Calculated properties

fcc Xe [Fm-3m] / r²SCAN+D3(BJ) / hole eff. mass (directional harmonic avg.): 1.520 m0
Ca4TiSiO8 [Cmmm] / DFT-r2SCAN (remark: doubtful) / hole eff. mass (directional harmonic avg.): 1.394 m0
Li$_2$GeBr$_4$ [I4/mmm] / r²SCAN+rVV10 / hole eff. mass (directional harmonic avg.): 0.147 m0
BaSrO4 [C2/m] / TASK (remark: doubtful) / hole eff. mass (directional harmonic avg.): 2.708 m0